DFT results

* Ge9Si (I-4m2, No. 119): DFT (r2SCAN) effective mass of electrons 0.13 m0
* zinc bismuth tin oxide (ZnBi2SnO6) (Cm, No. 8): DFT-PBEsol (remark: doubtful: it includes the strain energy of another functional's geometry) E_f -1.41 eV per atom
* Al4As3Bi (P3m1): SevenNet-l3i5+D3(BJ) (machine-learned potential) lowest zone-center optical phonon frequency (negative if imaginary) 33.91 cm-1
* gallium aluminum nitride (Ga3AlN4) (Cm, No. 8): DFT (r2SCAN) calculated band gap 2.90 eV [measured: Al0.25Ga0.75N (alloy, amorphous): optical gap = 4.1 eV (film, from transmission cutoff near 300 nm, UV-visible transmission)]
* Si3C2Ge (Cm), at 3 GPa: DFT-PBEsol maximum distance from Si to its first-shell neighbors 2.437 Å, volumetric strain -7.596 %
* SnSi3C2Ge2 (Pmm2, No. 25), +1.5% [010] uniaxial strain: DFT-PBEsol maximum distance from Ge to its first-shell neighbors 2.439 Å, mean lateral strain ε_lat -0.447 %
* Ti7Nb2 intermetallic (P-6m2, No. 187), [0001] axis strained by +1.6%, remaining dimensions unchanged: PET-OMat-S (machine-learned potential) E_strain 3.422 meV atom⁻¹, axial stress under uniaxial loading (tensile positive) 3.901 GPa
* Nb2Hg2O7 pyrochlore, (001) in-plane biaxial strain of +1%: r²SCAN+SOC E_strain 2.112 meV atom⁻¹, average in-plane stress (tensile positive) 2.552 GPa
* TaW intermetallic (Cmme, No. 67), (100) in-plane biaxial strain of -0.5%: DFT-PBEsol N(E) within ~0.2 eV of E_F 0.689 states/eV per atom, avg. Fermi velocity v_F 5.968 10⁵ m/s, E_strain 0.967 meV atom⁻¹, average in-plane stress (tensile positive) -1.888 GPa
* tungsten molybdenum selenide (WMoSe4), nanosheet, at the lattice parameters of WMoS4: DFT-PBE E_vac − E_CBM 3.70 eV
* Li2TaAsO6 (R-3), on the lattice of Li2TaNbO6: DFT-PBEsol average nearest-neighbor distance ⟨d_NN⟩ 1.937 Å, average As-site bond length (6 nearest neighbors) 1.876 Å
* TlSe-type TlInS2 (I4/mcm), +3% shear strain between [001] and [100]: DFT-PBEsol (remark: without LO-TO splitting) maximum zone-center phonon frequency (no LO-TO splitting) 330 cm-1
* strontium cobalt germanide (SrCo2Ge2) (I4/mmm, No. 139), at the lattice parameters of LaCo2Ge2: DFT-PBEsol ρ_0λ along c 16.07 10⁻¹⁶ Ω m²
* Hf3CN (R3m, No. 160): PET-OMAD-S (machine-learned potential) single-crystal elastic constant C44 81.80 GPa, ν (Hill average) 0.256, polycrystalline longitudinal sound velocity 4.867 km/s, polycrystalline transverse sound velocity 2.788 km/s, Debye temperature derived from elastic moduli 381.8 K
* CrO (P42/mmc), +1.6% biaxial strain in the (001) plane, other dimensions held: SCAN orientationally averaged effective hole mass (harmonic average) 1.391 m0, largest atomic spin magnetic moment 3.383 Bohr magnetons, E_strain 4.532 meV atom⁻¹, average in-plane stress (tensile positive) 4.323 GPa
* lead titanium tin oxide (Pb2TiSnO6) (P4/mmm, No. 123): mBJ calculated minimum direct band gap 2.545 eV
* InSbTe3 (Immm), at 6 GPa: SCAN (remark: doubtful) N(E) within ~0.2 eV of E_F 0.327 states/eV per atom
* Sc2GaN3 (I4/mmm): DFT (LDA) calculated density 5.344 g/cc, average nearest-neighbor distance ⟨d_NN⟩ 2.137 Å, unit-cell edge length a 3.099 Å, length of lattice vector c 13.05 Å, average Ga-site bond length (6 nearest neighbors) 2.174 Å
* cubic Laves phase Al2Y, at the lattice parameters of LuAl2: DFT (r2SCAN) average nearest-neighbor distance ⟨d_NN⟩ 2.881 Å, average Y-site bond length (16 nearest neighbors) 3.230 Å
* TiCr2Ge6 (C222), -3% biaxial strain in the (001) plane: BLYP (remark: doubtful) N(E) within ~0.2 eV of E_F 0.392 states/eV per atom, spin polarization near the Fermi level -16.37 %
* WPI (P-6m2, No. 187): PBE+D3(BJ) calculated density 9.685 g/cc, average nearest-neighbor distance ⟨d_NN⟩ 2.616 Å, unit-cell edge length a 3.332 Å, length of lattice vector c 12.19 Å, average I-site bond length (3 nearest neighbors) 2.795 Å
* MoAl2 (I4/mmm): DFT (r2SCAN) N(E) within ~0.2 eV of E_F 0.867 states/eV per atom, avg. Fermi velocity v_F 3.215 10⁵ m/s
* rock-salt PbTe (Fm-3m), +2% uniaxial strain along [001], other dimensions held: revPBE E_strain 3.876 meV atom⁻¹, axial stress under uniaxial loading (tensile positive) 1.651 GPa
* Mg3PAs (Pmm2), -3% biaxial strain in the (010) plane: DFT-PBEsol calculated band gap 0.74 eV